We ran r2SCAN on iron at the iridium position (Fe$_{Ir}$) in Zr$_3$Ti$_2$Ir$_3$ (P6$_3$/mcm) (8.33% Fe substitution) and found that its unit-cell edge length a is 7.863 Å, its c-axis length is 5.293 Å, its mean distance between the dopant and its 11 nearest neighbours is 2.783 Å and its change in average atomic volume is -0.700 %.
We ran HSE06 on Bi substituting for Co in TiCoGe (P31m) (1 in 9) (remark: doubtful: it relaxed to a cell whose proportions differ from the given one's by over 8%) and found that its electronic DOS in a window of about ±0.4 eV centered on the Fermi energy is 0.336 states/eV per atom, its spin polarization P close to the Fermi level is 34.38 %, its net spin magnetization integrated over the cell is 13.82 μB and its largest local magnetic moment (spin contribution) is 1.797 μB.
When Ta$_8$Ni (I4/mmm) is calculated with PET-OMat-S (machine-learned potential), the V/N is 17.5 Å³/atom.
We ran LDA on a neutral K-on-Cs antisite in Cs2K2CdP2 (R-3m) (49-atom cell, from the pure elements) (remark: doubtful: it includes the strain energy of another functional's geometry) and found that its formation energy is 0.32 eV.
We ran HSE06 on cadmium at the chromium position (Cd$_{Cr}$) in A15 trichromium silicide (1 of 24 replaced) and found that its ΔE$_{sub}$ is 3.51 eV.
When ordered W$_{0.8}$Mo$_{0.2}$(100) surface (I4/m) (7.0 Å slab) is calculated with PET-OMAD-S (machine-learned potential), the specific surface energy is 3.81 J/m^2.
We ran HSE06 on a slab cut parallel to the (10$\bar{1}$0) plane of TaAu$_5$ (thickness ≈ 13 Å, indexed as {11-20} in the underlying hexagonal cell) and found that its electronic DOS in a window of about ±0.2 eV centered on the Fermi energy is 0.421 states/eV per atom.
We ran HSE06 on V$_5$Co (Cmmm) (remark: doubtful: it includes the strain energy of another functional's geometry) and found that its formation enthalpy is -0.02 eV/atom.